crystal	space group	system	functional	remark	result
monoclinic Ge<sub>5</sub>S<sub>2</sub>Se<sub>2</sub>Te	Cm, No. 8	neutral Se vacancy (VSe) (site 2 of 2), 30-atom supercell, referenced to the pure elements	r2SCAN	doubtful: it includes the strain energy of another functional's geometry	formation energy 2.3 eV
monoclinic Ti<sub>2</sub>Sn<sub>2</sub>S<sub>5</sub>Se<sub>3</sub>	Cm, No. 8	substitutional As on the S site (AsS) (site 3 of 4), 1 out of 10	PET-OMat-S (machine-learned potential)	-	energy of substitution 1.0 eV
tetragonal Ra<sub>2</sub>TeF<sub>2</sub>	I4/mmm, No. 139	substitutional Sb on the Te site (SbTe), 1 out of 5	LDA	doubtful: the cell's symmetry or starting geometry may have kept it from a lower structure	theoretical energy of the lowest unoccupied state relative to the highest occupied state 0.000 eV
TiNbCoSi2	C2/m	-	r2SCAN	-	formation enthalpy -0.7 eV atom⁻¹
monoclinic ZrGeO<sub>4</sub>	C2/c, No. 15	substitutional Ag on the Zr site (AgZr), 1 out of 4	MS2	-	theoretical maximum bandgap in the neighbourhood of the Fermi energy 3.344 eV; theoretical energy of the lowest unoccupied state relative to the highest occupied state 0.243 eV
tetragonal YRe<sub>4</sub>Si<sub>2</sub>	P4<sub>2</sub>/mnm, No. 136	(001) surface plane, 4.1 Å thick film	HSE06	doubtful: it includes the strain energy of another functional's geometry	surface formation energy 3.1 J m⁻²
monoclinic Fe<sub>2</sub>RuCo<sub>5</sub>Ni<sub>2</sub>	Cm, No. 8	-	BEEF-vdW	-	theoretical energy gap 0.0 eV
MgIn8	I4/mmm	Sn substituting for Mg, 1 in 4	SOGGA	doubtful: it includes the strain energy of another functional's geometry	energy of substitution 0.0 eV